DFT results

Compound	Symmetry	System	Method	Remark	Energy relative to the P6̄m2 ordering with 0% unlike pairs [meV/atom]
WSeTe	P-3m1	P-3m1 order with 0% unlike pairs	r2SCANh	doubtful: it includes the strain energy of another functional's geometry	0.062
hexagonal ordered Ge₀.₅Si₀.₅C	P6̄m2	P6̄m2 atomic arrangement with 50% mixed pairs	PET-OMat-S (machine-learned potential)	doubtful: it includes the strain energy of another functional's geometry	-18.92
trigonal SSeTi	P3̄m1	-	PET-OMAD-S (machine-learned potential)	doubtful: it includes the strain energy of another functional's geometry	0.691
hexagonal MoSeTe	P6̄m2	P6̄m2 atomic arrangement with 7% mixed pairs	PBE+D3(BJ)	-	-0.922